DFT results

- SrSnS3 (space group R3m), external pressure of 3 GPa: DFT-LDA computed smallest direct gap 0.672 eV
- Pb4S3Se (space group Pmmm): PBEsol0 (remark: doubtful: it includes the strain energy of another functional's geometry) energy relative to the I4/mmm order -1.320 meV/atom
- VWS2Se2, nanosheet: r²SCAN+SOC computed band gap 0.00 eV
- In2TeP (space group Imma): DFT-LDA density of states within about 0.2 eV of the Fermi level 0.200 states/eV per atom
- LaIn3 (space group Pm-3m): GGA-PBE volume 27.5 Å³/atom
- ordered Zn2Sn0.25Si0.25Ge0.5 (space group I4/mmm): PET-OMat-S (machine-learned potential) elastic constant C44 14.97 GPa
- AlCl3, nanosheet, -1% equibiaxial in-plane strain: GGA-PBEsol (remark: doubtful) hole mass (harmonic mean over directions) 1.524 m_e
- TaGeSi (space group Cm), constrained to the WGeSi lattice: r²SCAN density of states within about 0.2 eV of the Fermi level 0.225 states/eV per atom
- PbSi4C4Sn (space group P3m1): PET-MAD-S 1.6 (machine-learned potential) elastic constant C44 3.85 GPa
- ordered PtS1.5Se0.5 (space group P3m1): rVV10 (remark: without LO-TO splitting) highest zone-center phonon 314 cm-1
- ordered W0.5Mo0.5SeTe (space group P-6m2): PBE+D3(BJ) (remark: without LO-TO splitting) highest zone-center phonon 336 cm-1
- ordered Si0.5Ge0.5 (space group Pmna), -1% (001) biaxial strain: r²SCAN longest distance from Si to its first shell of neighbours 2.392 Å, strain normal to the (001) plane 0.708 %